Relaxed structures from a DFT study of interstitial H near the interface of ZrO2/SiO2 on Si(001)

They can include metastable forms and reference structures, such as a clean host or a free molecule. Learned potentials proposed many of the starting structures, and made any amorphous part.

A periodic cell (H5O130Si122Zr33, charge -1), relaxed in r2SCAN:
290
Lattice="10.8885 0 0 0 10.8885 0 1.0815 -0.3679 38.1182" pbc="T T T"
O 8.362 7.992 0.23
O 2.938 2.645 0.258
Si 4.095 3.793 0.343
Si 9.458 9.194 0.285
Si 7.267 6.81 0.447
Si 2.028 6.978 0.382
Si 1.744 1.565 0.525
Si 4.155 9.3 0.462
Si 7.526 1.695 0.618
Si 9.186 3.495 0.688
Si 0.266 8.08 1.554
Si 5.719 2.71 1.717
Si 3.05 5.395 1.744
Si 5.693 8.059 1.718
Si 2.931 10.826 1.743
Si 0.16 2.657 1.837
Si 8.504 10.816 1.765
Si 8.322 5.292 1.885
Si 9.814 6.728 3.029
Si 1.553 9.436 3.05
Si 4.337 1.309 3.06
Si 1.584 4.071 3.083
Si 4.371 6.73 3.146
Si 7.051 9.464 3.064
Si 9.819 1.226 3.213
Si 6.94 4.029 3.238
Si 2.952 2.67 4.415
Si 2.943 8.105 4.425
Si 8.43 8.089 4.404
Si 5.677 10.821 4.432
Si 8.385 2.629 4.482
Si 0.243 5.409 4.461
Si 0.281 10.766 4.526
Si 5.647 5.399 4.583
Si 1.628 1.303 5.824
Si 7.021 1.28 5.824
Si 9.761 4.022 5.811
Si 1.595 6.761 5.815
Si 7.076 6.766 5.84
Si 9.755 9.43 5.829
Si 4.307 9.468 5.804
Si 4.261 4.012 5.851
Si 2.972 -0.05 7.195
Si 0.237 2.66 7.171
Si 5.66 2.655 7.167
Si 2.925 5.4 7.185
Si 8.413 5.379 7.196
Si 0.229 8.086 7.189
Si 5.684 8.121 7.178
Si 8.392 10.812 7.163
Si 9.739 1.297 8.519
Si 1.575 4.048 8.539
Si 7.016 4.014 8.53
Si 4.312 6.744 8.533
Si 1.586 9.462 8.53
Si 7.045 9.481 8.546
Si 4.332 1.316 8.559
Si 9.761 6.743 8.569
Si 11.077 -0.086 9.869
Si 5.71 -0.034 9.905
Si 8.362 2.644 9.889
Si 2.972 2.72 9.879
Si 5.666 5.379 9.898
Si 11.108 5.381 9.925
Si 2.965 8.119 9.892
Si 8.385 8.112 9.917
Si 1.575 1.319 11.117
Si 9.69 4.026 11.236
Si 4.363 9.483 11.231
Si 7.038 1.303 11.326
Si 4.332 4.045 11.314
Si 1.596 6.763 11.253
Si 7.002 6.754 11.261
Si 9.72 9.477 11.306
Si 2.981 0.031 12.448
Si 11.067 2.598 12.472
Si 8.347 5.402 12.621
Si 2.976 5.46 12.64
Si 11.122 8.115 12.619
Si 8.341 -0.094 12.733
Si 5.691 2.673 12.704
Si 5.687 8.129 12.658
Si 1.534 3.99 13.742
Si 1.675 9.556 13.788
Si 4.289 1.263 13.98
Si 9.785 1.276 13.973
Si 9.739 6.762 13.972
Si 7.015 4.071 14.082
Si 4.257 6.878 14.076
Si 7.004 9.43 14.184
Si 2.627 2.474 15.105
Si 10.948 5.133 15.112
Si 0.561 0.137 15.2
Si 8.731 2.919 15.243
Si 5.844 5.731 15.347
Si 3.283 8.728 15.267
Si 5.104 10.349 15.284
Si 8.241 7.803 15.488
O 1.573 1.342 15.641
O 9.858 4.03 15.715
O 7.065 6.716 15.805
H 0.86 5.763 16.185
O 3.037 3.306 16.436
O 8.179 2.156 16.578
O 11.2 10.203 16.597
H 5.39 -0.114 16.684
O 5.058 5.411 16.738
O 2.497 8.617 16.733
O 8.913 8.098 16.959
Si 1.286 9.328 17.58
O 6.484 3.606 17.868
Si 2.567 3.365 17.988
O 10.002 5.906 17.979
Si 7.84 2.74 18.056
O 1.05 3.979 18.101
Si 5.286 4.66 18.146
Si 9.773 7.496 18.214
O 11.226 8.208 18.252
O 9.214 3.476 18.541
O 2.63 1.878 18.585
O 3.813 4.182 18.66
Si 10.486 4.508 18.673
O 1.955 10.241 18.73
O 7.37 1.573 19.038
O 5.893 5.604 19.306
Si 2.033 0.747 19.562
O 8.982 7.755 19.625
O 11.417 1.247 19.926
O 6.576 10.144 20.02
O 10.716 4.802 20.231
Si 7.477 0.591 20.308
O 9.073 0.285 20.441
Si 6.339 5.257 20.829
O 2.912 0.592 20.898
Si 10.331 1.052 21.087
O 7.791 4.61 21.074
Si 9.181 8.053 21.219
Zr 5.912 8.881 21.386
O 5.263 4.21 21.476
O 6.322 6.729 21.517
O 10.38 9.004 21.53
O 7.054 1.244 21.712
O 3.225 5.799 21.718
Zr 9.682 4.504 21.846
O 4.049 8.284 21.838
O 9.973 2.454 21.876
O 7.842 8.65 22.024
O 9.314 6.656 22.089
O 2.846 3.183 22.185
Si 3.874 4.413 22.248
O 1.479 7.686 22.238
O 10.953 0.317 22.393
Si 2.969 7.229 22.421
O 5.26 10.397 22.641
Zr 3.158 1.073 22.819
O 11.261 4.842 23.16
Zr 11.525 9.275 23.164
Zr 7.552 6.716 23.349
O 2.526 9.998 23.342
Zr 6.552 0.922 23.626
O 4.876 2.048 23.671
O 1.576 1.841 23.77
O 3.823 4.644 23.899
O 6.423 5.102 23.887
Zr 10.391 1.577 24.038
O 8.82 4.943 23.953
O 5.84 7.728 24.023
O 8.377 2.071 24.06
O 3.317 7.27 24.085
Zr 1.813 3.869 24.199
Zr 4.38 9.283 24.233
Zr 10.394 6.111 24.747
O 10.609 -0.231 24.833
O 8.686 7.564 24.785
O 11.427 7.919 24.752
O 6.187 10.227 24.968
O 3.683 0.386 25.143
Zr 7.482 3.709 25.107
Zr 4.991 6.027 25.055
O 10.96 3.123 25.3
O 1.342 5.54 25.49
O 6.561 1.764 25.635
Zr 4.509 2.304 25.826
O 2.672 3.09 25.963
O 5.555 4.108 26.018
Zr 2.09 7.367 26.116
O 3.696 8.807 26.124
O 6.642 6.389 26.378
O 3.71 6.086 26.609
O 9.74 6.108 26.605
O 8.523 9.891 26.55
Zr 8.251 7.713 26.817
Zr 6.747 -0.113 26.881
Zr 10.452 10.448 26.917
O 1.43 0.834 26.983
O 7.965 3.868 26.999
O 1.289 9.203 26.976
Zr 3.002 10.537 27.007
O 9.873 1.515 27.165
Zr 0.902 2.792 27.232
O 4.678 0.974 27.452
O 6.451 8.934 27.698
Zr 6.477 5.027 28.002
O 9.978 8.155 27.97
O 1.773 6.873 28.147
O 10.391 4.027 28.163
O 7.232 1.237 28.327
O 2.228 3.815 28.44
Zr 8.877 2.63 28.543
O 4.858 3.767 28.549
Zr 3.327 5.521 28.623
O 8.027 6.344 28.566
Zr 9.992 6.015 28.767
O 5.169 6.487 28.962
O 2.843 9.703 28.974
O 10.599 10.432 29.032
Zr 0.859 8.656 29.095
Zr 5.558 1.979 29.369
O 11.711 1.976 29.485
O 7.234 3.568 29.508
Zr 5.737 8.428 29.554
O 5.363 10.59 29.843
O 3.647 1.583 30.026
O 10.985 7.181 30.21
O 9.205 1.972 30.434
Zr 2.26 3.045 30.372
O 9.583 4.897 30.514
O 2.816 5.186 30.52
O 7.333 8.289 30.585
Zr 3.535 10.43 30.701
Zr 10.838 0.605 30.753
O 1.039 9.517 31.016
O 4.401 8.562 31.108
O 5.742 2.589 31.425
Zr 7.848 3.364 31.591
O 1.875 1.008 31.822
O 11.763 3.806 31.778
Si 10.389 4.716 31.91
O 6.854 5.09 32.055
Si 7.663 8.501 32.155
O 3.403 3.48 32.289
Zr 11.142 8.054 32.293
O 9.814 0.088 32.41
O 9.153 8.007 32.394
O 2.371 7.3 32.452
O 7.372 10.039 32.548
Zr 2.339 5.265 32.621
O 11.135 5.978 32.629
Si 4.747 2.699 32.712
O 7.764 1.774 32.826
O 9.272 4.046 32.821
O 3.13 9.93 32.902
O 6.517 7.663 33.02
Si 8.366 0.322 33.107
O 4.194 1.21 33.081
Si 2.684 0.574 33.191
Zr 4.043 8.017 33.194
O 4.72 6.041 33.27
Si 6.373 5.995 33.264
H 10.639 2.703 33.884
O 5.409 3.357 34.059
O 11.21 8.74 34.169
O 1.896 0.866 34.541
O 2.31 5.258 34.592
O 7.315 5.729 34.593
O 8.362 0.121 34.737
O 3.36 7.662 35.054
Si 10.3 3.226 35.193
O 9.834 4.788 35.39
O 9.306 7.354 35.398
Si 5.215 2.79 35.59
Si 8.626 5.886 35.567
Si 10.743 8.12 35.572
O 6.34 1.615 35.709
O 3.629 2.419 35.656
Si 2.414 6.471 35.653
Si 7.93 1.228 35.825
Si 2.128 1.817 35.842
O 8.971 2.466 35.762
O 11.762 2.847 35.938
O 11.83 7.02 36.042
O 10.717 9.211 36.817
O 5.506 3.772 36.874
O 2.901 5.844 37.082
O 8.024 5.801 37.098
O 2.175 0.873 37.171
O 8.132 0.638 37.32
H 5.851 9.545 37.373
H 10.618 3.792 37.55
O 4.122 7.831 38.106

A periodic cell (H5O130Si122Zr33, charge +1), relaxed in HSE06:
290
Lattice="10.8885 0 0 0 10.8885 0 1.0815 -0.3679 38.1182" pbc="T T T"
O 2.873 2.706 0.141
O 8.332 8.087 0.216
Si 4.04 3.837 0.324
Si 9.464 9.248 0.3
Si 2.006 7.053 0.448
Si 1.619 1.71 0.455
Si 7.202 6.963 0.528
Si 4.109 9.377 0.464
Si 7.504 1.785 0.6
Si 9.174 3.559 0.649
Si 0.239 8.143 1.597
Si 2.838 0.04 1.662
Si 8.48 0.003 1.738
Si 5.676 2.769 1.693
Si 3.031 5.443 1.756
Si 8.306 5.374 1.83
Si 5.639 8.183 1.779
Si 0.11 2.747 1.872
Si 4.275 1.372 3.018
Si 9.781 6.781 3.036
Si 1.532 9.527 3.043
Si 1.558 4.143 3.103
Si 7.037 9.562 3.081
Si 9.786 1.28 3.213
Si 6.927 4.096 3.193
Si 4.347 6.79 3.162
Si 5.635 0.018 4.417
Si 2.929 2.731 4.412
Si 2.916 8.178 4.418
Si 8.404 8.158 4.404
Si 8.354 2.695 4.462
Si 0.215 5.478 4.472
Si 0.254 10.831 4.528
Si 5.646 5.457 4.57
Si 1.606 1.365 5.821
Si 6.987 1.356 5.811
Si 4.251 4.073 5.836
Si 9.734 4.08 5.803
Si 1.57 6.836 5.812
Si 7.059 6.829 5.838
Si 4.288 9.534 5.794
Si 9.736 9.49 5.828
Si 8.364 -0.009 7.144
Si 2.954 0.01 7.188
Si 0.215 2.722 7.163
Si 5.64 2.722 7.167
Si 8.396 5.441 7.192
Si 2.912 5.465 7.166
Si 0.208 8.151 7.192
Si 5.664 8.184 7.169
Si 9.718 1.355 8.506
Si 1.563 4.109 8.521
Si 7.001 4.076 8.526
Si 4.296 6.804 8.522
Si 1.573 9.522 8.527
Si 7.03 9.541 8.534
Si 4.317 1.372 8.553
Si 9.747 6.8 8.566
Si 5.697 0.019 9.898
Si 11.059 -0.027 9.856
Si 8.35 2.702 9.881
Si 2.957 2.78 9.864
Si 5.651 5.44 9.887
Si 11.102 5.438 9.914
Si 2.954 8.177 9.886
Si 8.37 8.172 9.905
Si 1.563 1.375 11.099
Si 9.686 4.081 11.224
Si 1.588 6.817 11.246
Si 6.99 6.811 11.248
Si 4.358 9.531 11.229
Si 7.029 1.355 11.316
Si 4.319 4.101 11.299
Si 9.709 9.533 11.293
Si 2.971 0.085 12.427
Si 11.062 2.651 12.459
Si 2.97 5.514 12.632
Si 8.342 5.461 12.601
Si 11.112 8.171 12.604
Si 8.333 -0.043 12.723
Si 5.679 2.727 12.684
Si 5.685 8.175 12.66
Si 1.532 4.039 13.732
Si 1.673 9.605 13.769
Si 4.281 1.311 13.957
Si 9.785 1.322 13.956
Si 9.733 6.817 13.959
Si 7.016 4.121 14.052
Si 4.26 6.914 14.08
Si 7.007 9.476 14.18
Si 2.624 2.518 15.091
Si 10.935 5.178 15.09
Si 0.565 0.186 15.183
Si 8.727 2.969 15.215
Si 3.286 8.773 15.24
Si 5.862 5.764 15.345
Si 5.099 10.397 15.257
Si 8.245 7.848 15.495
O 1.569 1.393 15.626
O 9.841 4.084 15.695
O 7.066 6.767 15.794
H 0.829 5.799 16.181
O 3.043 3.334 16.435
O 8.174 2.208 16.554
O 11.211 10.253 16.586
H 5.374 -0.065 16.659
O 2.502 8.66 16.711
O 5.142 5.397 16.762
O 8.91 8.103 16.989
Si 1.296 9.37 17.552
Si 2.586 3.399 17.981
O 6.478 3.543 17.973
O 10.043 5.941 18.042
Si 7.873 2.731 18.051
O 1.072 4.009 18.121
Si 5.319 4.648 18.168
Si 9.797 7.53 18.229
O 11.234 8.266 18.253
O 9.229 3.503 18.534
O 2.65 1.919 18.604
O 3.828 4.213 18.664
Si 10.506 4.519 18.677
O 1.974 10.271 18.718
O 7.508 1.518 19.03
O 5.933 5.573 19.353
Si 2.055 0.769 19.543
O 9.039 7.774 19.676
O 11.442 1.256 19.942
O 6.655 10.118 20.048
Si 7.539 0.577 20.323
O 10.715 4.748 20.26
O 9.12 0.256 20.56
O 2.93 0.606 20.894
Si 6.365 5.205 20.868
Si 10.4 1.033 21.128
O 7.815 4.574 21.169
Si 9.203 8.01 21.273
Zr 5.978 8.819 21.346
O 5.278 4.168 21.513
O 6.338 6.67 21.581
O 7.058 1.247 21.708
O 10.36 8.974 21.684
O 3.254 5.781 21.763
Zr 9.721 4.482 21.868
O 10.038 2.418 21.959
O 4.141 8.255 22
O 9.331 6.606 22.134
O 7.845 8.573 22.073
O 2.841 3.176 22.233
Si 3.89 4.385 22.271
O 1.548 7.705 22.257
O 11.086 0.305 22.411
Si 3.015 7.201 22.477
O 5.403 10.28 22.655
Zr 3.12 1.054 22.8
O 11.278 4.814 23.234
Zr 0.694 9.248 23.207
Zr 7.576 6.641 23.387
O 2.593 9.987 23.372
Zr 6.575 0.876 23.596
O 4.863 1.935 23.666
O 1.608 1.842 23.831
O 3.858 4.601 23.93
O 6.466 5.028 23.942
Zr 10.435 1.567 24.031
O 8.85 4.89 24.023
O 8.412 2.014 24.097
O 3.337 7.215 24.146
Zr 1.852 3.852 24.247
O 5.883 7.618 24.151
Zr 4.442 9.214 24.218
O 10.638 -0.24 24.843
Zr 10.416 6.042 24.818
O 11.454 7.855 24.779
O 8.712 7.453 24.87
O 6.23 10.172 24.984
Zr 7.514 3.634 25.136
Zr 5.036 5.943 25.089
O 3.712 0.325 25.218
O 10.996 3.09 25.354
O 6.569 1.7 25.619
O 1.369 5.501 25.557
Zr 4.529 2.203 25.811
O 2.71 3.047 26.005
O 5.591 4.028 26.064
Zr 2.128 7.338 26.117
O 3.703 8.771 26.135
O 6.693 6.288 26.462
O 3.744 6.032 26.626
O 8.611 9.774 26.633
O 9.777 6.017 26.706
Zr 6.818 -0.221 26.851
Zr 8.304 7.588 26.875
Zr 10.527 10.443 26.903
O 1.477 0.801 27.013
O 7.989 3.757 27.044
O 1.28 9.144 27.011
Zr 3.036 10.476 27.031
O 9.941 1.48 27.17
Zr 0.933 2.744 27.238
O 4.712 0.917 27.477
O 6.492 8.853 27.697
Zr 6.506 4.92 28.012
O 9.98 7.943 28.149
O 1.892 6.878 28.182
O 7.262 1.147 28.309
O 10.391 3.935 28.339
Zr 8.888 2.501 28.537
O 2.236 3.779 28.472
O 4.905 3.685 28.608
Zr 3.363 5.481 28.572
O 8.029 6.183 28.678
Zr 9.961 5.888 28.878
O 5.189 6.406 28.976
O 2.796 9.676 29.025
O 10.62 10.344 29.02
Zr 0.831 8.528 29.124
Zr 5.604 1.889 29.339
O 0.894 1.873 29.546
Zr 5.775 8.337 29.525
O 7.296 3.463 29.563
O 5.397 10.488 29.814
O 3.73 1.507 30.049
Zr 2.34 2.942 30.343
O 11.057 6.966 30.275
O 9.244 1.871 30.436
O 2.883 5.157 30.518
O 7.368 8.22 30.553
Zr 3.602 10.362 30.673
Zr 10.869 0.485 30.753
O 9.551 4.657 30.963
O 4.437 8.483 31.085
O 0.92 9.376 31.051
O 5.841 2.513 31.423
Zr 7.92 3.256 31.561
O 1.949 0.88 31.792
O 1.083 3.725 31.822
Si 7.694 8.424 32.117
O 3.52 3.431 32.24
Si 10.599 4.513 32.169
O 7.063 4.941 32.272
Zr 11.138 7.916 32.323
O 9.154 7.863 32.381
O 9.856 0.079 32.453
Zr 2.547 5.256 32.47
O 2.427 7.261 32.475
O 7.438 9.965 32.504
Si 4.834 2.631 32.696
O 7.823 1.727 32.803
O 11.29 5.836 32.797
O 6.5 7.6 32.949
O 3.231 9.873 32.886
Si 8.391 0.257 33.109
O 4.249 1.17 33.102
O 4.726 5.966 33.149
Zr 4.117 8.009 33.14
Si 2.753 0.506 33.17
O 9.826 3.606 33.297
Si 6.38 5.948 33.293
O 5.415 3.339 34.053
O 11.15 8.748 34.123
O 1.948 0.794 34.507
O 8.233 0.083 34.73
O 2.513 5.192 34.695
O 7.181 5.849 34.706
Si 9.985 3.443 34.951
O 3.436 7.646 35.011
H 2.871 4.397 35.131
O 11.516 2.889 35.31
O 8.787 2.506 35.445
O 9.248 7.46 35.44
O 3.424 2.682 35.519
O 9.622 4.912 35.505
Si 5.111 2.811 35.58
Si 10.727 8.153 35.554
O 6.179 1.578 35.707
Si 1.942 1.932 35.662
Si 8.47 6.06 35.689
Si 2.464 6.559 35.695
Si 7.799 1.25 35.759
O 11.819 6.983 35.839
O 5.426 3.806 36.825
O 10.819 9.193 36.815
O 1.915 1.217 37.101
O 2.847 5.93 37.123
O 7.847 6.001 37.18
O 8.136 0.799 37.257
H 10.716 3.611 37.428
H 5.827 9.576 37.362
O 4.099 7.88 38.105

A periodic cell (H5O130Si122Zr33, charge -1), relaxed in HSE06:
290
Lattice="10.8885 0 0 0 10.8885 0 1.0815 -0.3679 38.1182" pbc="T T T"
O 3.197 8.284 0.07
O 2.949 2.686 0.332
Si 4.129 3.805 0.312
O 8.472 8.065 0.284
Si 9.586 9.246 0.295
Si 7.752 1.803 0.545
Si 7.343 6.931 0.54
Si 2.137 7.115 0.472
Si 1.867 1.505 0.635
Si 9.414 3.553 0.6
Si 4.309 9.373 0.557
Si 5.845 2.738 1.615
Si 0.379 8.18 1.629
Si 8.611 -0.005 1.748
Si 3.153 5.444 1.737
Si 8.495 5.339 1.805
Si 5.81 8.134 1.841
Si 0.274 2.663 1.873
Si 3.094 10.857 1.873
Si 9.932 6.771 3.039
Si 4.512 1.381 3.086
Si 1.705 4.106 3.085
Si 1.671 9.489 3.134
Si 7.189 9.547 3.113
Si 9.913 1.256 3.238
Si 7.086 4.056 3.151
Si 4.47 6.751 3.179
Si 3.086 2.723 4.422
Si 8.552 8.133 4.422
Si 5.808 -0.007 4.477
Si 8.479 2.668 4.474
Si 0.354 5.438 4.466
Si 3.048 8.122 4.47
Si 5.794 5.409 4.553
Si 0.383 10.82 4.569
Si 1.746 1.357 5.835
Si 9.859 4.058 5.808
Si 1.692 6.783 5.842
Si 7.184 6.798 5.835
Si 4.417 9.509 5.818
Si 7.137 1.335 5.858
Si 4.394 4.055 5.853
Si 9.867 9.465 5.858
Si 3.071 -0.016 7.205
Si 8.498 -0.04 7.182
Si 0.336 2.7 7.174
Si 5.76 2.692 7.191
Si 3.039 5.429 7.193
Si 8.511 5.412 7.199
Si 0.329 8.113 7.213
Si 5.785 8.148 7.181
Si 9.842 1.333 8.532
Si 1.675 4.08 8.541
Si 7.112 4.053 8.543
Si 4.408 6.781 8.544
Si 1.683 9.495 8.543
Si 4.423 1.348 8.572
Si 9.851 6.772 8.581
Si 7.139 9.511 8.551
Si 11.167 -0.06 9.881
Si 5.795 -0.012 9.91
Si 3.054 2.745 9.887
Si 8.451 2.673 9.896
Si 0.311 5.405 9.926
Si 5.752 5.409 9.908
Si 3.054 8.149 9.904
Si 8.469 8.138 9.923
Si 1.657 1.347 11.128
Si 9.775 4.056 11.239
Si 4.446 9.512 11.243
Si 7.117 1.328 11.329
Si 4.409 4.073 11.319
Si 1.676 6.788 11.257
Si 7.08 6.785 11.268
Si 9.8 9.502 11.311
Si 3.06 0.057 12.457
Si 11.136 2.619 12.475
Si 8.422 5.428 12.62
Si 3.047 5.482 12.646
Si 11.192 8.13 12.621
Si 8.409 -0.077 12.733
Si 5.76 2.693 12.704
Si 5.758 8.149 12.668
Si 1.597 4.015 13.746
Si 1.744 9.573 13.779
Si 4.355 1.291 13.994
Si 9.844 1.297 13.969
Si 9.801 6.785 13.981
Si 7.081 4.098 14.07
Si 4.321 6.903 14.085
Si 7.067 9.448 14.187
Si 2.672 2.49 15.112
Si 10.998 5.144 15.116
Si 0.615 0.144 15.182
Si 8.776 2.934 15.24
Si 3.339 8.753 15.273
Si 5.166 10.367 15.284
Si 5.902 5.742 15.351
Si 8.292 7.82 15.498
O 1.63 1.342 15.616
O 9.905 4.04 15.702
O 7.118 6.732 15.799
H 0.893 5.759 16.207
O 3.023 3.313 16.461
O 8.198 2.174 16.563
O 11.243 10.209 16.573
H 5.462 -0.106 16.684
O 5.123 5.399 16.738
O 2.542 8.644 16.733
O 8.947 8.109 16.975
Si 1.319 9.345 17.572
O 6.461 3.547 17.886
Si 2.556 3.382 18.01
O 10.033 5.927 18.015
Si 7.844 2.721 18.051
O 1.046 4.001 18.142
Si 5.299 4.638 18.149
Si 9.802 7.516 18.236
O 11.255 8.231 18.247
O 9.195 3.5 18.526
O 2.608 1.907 18.629
O 3.811 4.203 18.651
Si 10.473 4.516 18.702
O 1.966 10.267 18.725
O 7.416 1.533 19.026
O 5.908 5.557 19.323
Si 2.009 0.759 19.582
O 9.01 7.773 19.644
O 11.379 1.226 19.932
O 6.555 10.126 20.026
Si 7.455 0.571 20.319
O 10.65 4.767 20.271
O 9.045 0.264 20.503
O 2.869 0.599 20.925
Si 6.281 5.218 20.867
Si 10.314 1.035 21.114
O 7.721 4.565 21.151
Si 9.124 8.022 21.254
Zr 5.865 8.856 21.371
O 5.169 4.198 21.488
O 6.255 6.695 21.539
O 10.281 8.989 21.645
O 6.991 1.23 21.706
O 3.141 5.787 21.737
O 9.943 2.431 21.913
Zr 9.62 4.484 21.883
O 4.016 8.259 21.857
O 7.764 8.597 22.027
O 9.233 6.616 22.099
O 2.753 3.175 22.217
O 1.439 7.712 22.229
Si 3.782 4.399 22.264
O 10.968 0.311 22.405
Si 2.914 7.225 22.429
O 5.261 10.331 22.646
Zr 3.054 1.068 22.852
O 11.174 4.822 23.213
Zr 11.482 9.259 23.2
Zr 7.472 6.68 23.37
O 2.49 9.982 23.355
Zr 6.478 0.905 23.613
O 4.793 2 23.656
O 1.5 1.847 23.806
O 3.738 4.627 23.914
O 6.352 5.074 23.901
Zr 10.327 1.573 24.042
O 8.744 4.923 23.98
O 8.304 2.053 24.066
O 3.254 7.256 24.093
O 5.773 7.685 24.065
Zr 4.332 9.26 24.232
Zr 1.736 3.859 24.253
O 10.501 -0.24 24.817
Zr 10.313 6.084 24.788
O 8.608 7.509 24.816
O 11.361 7.876 24.752
O 6.119 10.213 24.968
O 3.615 0.375 25.146
Zr 7.397 3.68 25.108
Zr 4.907 5.991 25.065
O 10.886 3.092 25.334
O 1.261 5.524 25.527
O 6.472 1.738 25.617
Zr 4.425 2.257 25.817
O 2.6 3.054 25.982
O 5.476 4.071 26.012
Zr 2.043 7.339 26.126
O 3.594 8.814 26.11
O 6.557 6.343 26.38
O 3.651 6.071 26.615
O 9.643 6.052 26.637
O 8.452 9.829 26.592
Zr 8.159 7.654 26.834
Zr 6.674 -0.171 26.869
O 1.325 0.807 26.909
Zr 10.38 10.449 26.896
O 7.86 3.83 27.003
O 1.172 9.166 26.967
Zr 2.886 10.513 27.005
O 9.782 1.488 27.166
Zr 0.82 2.757 27.274
O 4.576 0.947 27.446
O 6.338 8.892 27.666
Zr 6.345 4.982 27.962
O 9.861 8.028 28.034
O 10.272 3.975 28.244
O 1.797 6.927 28.166
O 7.114 1.187 28.311
O 2.121 3.841 28.422
Zr 8.747 2.569 28.514
O 4.756 3.714 28.531
O 7.883 6.281 28.564
Zr 3.23 5.523 28.708
Zr 9.819 5.941 28.791
O 5.099 6.434 28.965
O 2.683 9.756 28.964
O 10.508 10.376 28.984
Zr 11.618 8.572 29.075
Zr 5.432 1.949 29.325
O 11.718 1.895 29.4
O 7.101 3.493 29.507
Zr 5.643 8.389 29.526
O 5.26 10.518 29.818
O 3.578 1.557 30.045
O 10.919 7.02 30.174
Zr 2.202 3.057 30.341
O 9.15 1.969 30.383
O 7.286 8.325 30.471
O 9.244 4.823 30.619
O 2.765 5.084 30.553
Zr 10.795 0.573 30.677
Zr 3.461 10.389 30.677
O 4.233 8.462 31.013
O 0.889 9.406 30.978
O 5.618 2.665 31.407
Zr 7.686 3.317 31.538
O 11.563 3.734 31.509
O 1.761 0.915 31.843
Si 10.268 4.63 31.828
Si 7.633 8.516 32.037
O 9.771 0.128 32.312
O 6.982 5.014 32.307
O 9.113 8.014 32.285
Zr 11.085 7.955 32.271
O 3.222 3.384 32.375
O 7.342 10.044 32.446
O 10.892 5.879 32.62
O 2.164 7.045 32.578
O 7.672 1.739 32.742
Si 4.616 2.633 32.696
O 3.029 9.825 32.814
O 4.147 1.086 32.899
O 9.354 3.793 32.926
O 6.509 7.679 32.874
Si 8.334 0.303 33.01
Zr 1.99 4.954 32.993
Zr 3.845 7.858 33.093
Si 2.639 0.469 33.161
O 4.739 6.057 33.229
Si 6.346 6.084 33.301
O 5.274 3.229 34.063
O 11.116 8.75 34.107
O 11.582 3.822 34.176
Si 10.037 3.711 34.469
O 8.427 0.081 34.63
O 2.102 0.772 34.632
O 2.688 5.323 34.749
O 7.067 6.027 34.761
O 3.355 7.824 35.053
O 9.591 2.341 35.178
O 9.372 4.894 35.336
O 9.241 7.505 35.49
Si 10.749 8.147 35.543
Si 8.416 1.333 35.632
O 6.979 2.05 35.644
Si 5.508 2.655 35.572
Si 8.401 6.134 35.664
Si 2.495 6.602 35.69
O 4.371 1.517 35.774
O 11.804 6.96 35.849
Si 2.75 1.489 35.946
H 2.216 2.844 36.067
O 5.436 3.718 36.821
O 10.879 9.192 36.82
O 8.671 0.843 37.145
O 7.9 6.025 37.215
O 2.88 6.071 37.175
O 2.412 0.623 37.287
H 10.938 3.557 37.352
H 6.026 9.643 37.493
